gaseous SiH3(nPr)⁺, doublet, cation of: propylsilane
functional: ωB97X-D3(BJ)
distance between the central Si atom and a coordinating H atom: 1.473 Å
distance between the central Si atom and a coordinating C atom: 2.123 Å
smallest ∠(C–Si–H): 99 deg
max. bond angle C-Si-H: 102 deg
H-Si-H bond angle (min.): 116 deg
∠(H–Si–H)_max: 117 deg

AlHI₂_ads → AlHI_ads + I_ads on aluminum-terminated Al₃Ta(110)
functional: rev-vdW-DF2
remark: this method puts whole depositions too far uphill
ΔE_rxn (species adsorbed separately): 0.51 eV

amorphous Si3N4 with 4.3 NH2 and 4.3 NH per nm², reaction MoF6 → MoF5* + F* at a full inhibitor layer of acetic acid (bound by AcOH + NH2* → C2H3O2* + NH3; 4.3 per nm²), 1.16 nm² cell
functional: optB88-vdW//r²SCAN+rVV10
remark: not checked against measurements; its edge-sharing tetrahedra may be unusually reactive; one patch of a glass that a learned potential made; the slab has a lower form
reaction energy before product desorption, relative to the separated reactants: -1.04 eV

amorphous phase of In-Ga-Zn-O with 10:1:1 cation stoichiometry, O atom (bonded to 2 In and 1 Ga; 2.66 Å from the defect) at an O vacancy holding two H (charge 0; as two H on metals; the missing O was bonded to 2 In, 1 Ga and 1 Zn; nearest metals Ga at 2.2 Å, Zn at 2.2 Å, In at 2.2 Å, In at 2.3 Å and In at 3.6 Å)
functional: LAK on r²SCAN geometries
remark: such values missed their lab check; a learned potential made the glass
oxygen-17 quadrupolar coupling C_Q: 4.95 MHz

TaI⁺ formation from gas-phase TaI₂ (e⁻ + TaI₂ → TaI⁺ + I + 2e⁻)
functional: B2GP-PLYP-D3(BJ)//ωB97X-D3(BJ)
remark: not checked against measurements; includes a large, rough spin-orbit shift; a ground state's spin is unsure
reaction threshold energy from thermochemistry at 0 K: 10.96 eV

methylated a-SiO₂ representing SiOCH, with surface densities of 2.8 nm⁻² for Si-CH₃ and 1.4 nm⁻² for OH, reaction [C4H6O2]H* + RuO4 → [C4H6O2]ORuO2(OH)* at a full inhibitor layer of butanoic acid (bound by nPrCOOH + OH* → C4H7O2* + H2O; 0.7 per nm²), 1.45 nm² cell
functional: r²SCAN+rVV10
remark: one patch of a glass that a learned potential made; the slab may have a lower form
reacting H-O distance at the transition state: 1.12 Å
reacting C-O distance at the transition state: 2.47 Å
reacting C-H distance at the transition state: 1.48 Å

one additional O atom incorporated in an amorphous Mo₂C matrix, mean over cells
functional: r²SCAN
remark: not checked against measurements; a learned potential made the glass
zero-point correction to the solution energy at the most stable site (from triplet O2 gas): 0.04 eV
zero-point correction to the activation energy of permeation (from triplet O2 gas): 0.02 eV
zero-point correction to the activation energy of diffusion: -0.02 eV

amorphous phase of In-Ga-Zn-O with 3:1:2 cation stoichiometry, O atom (bonded to 2 In and 1 Zn at 1.95 to 2.06 Å), defect-free, quenched sample 7
functional: HSE06 on r²SCAN geometries
remark: such values missed their lab check; a learned potential made the glass
oxygen-17 quadrupolar coupling C_Q: 5.14 MHz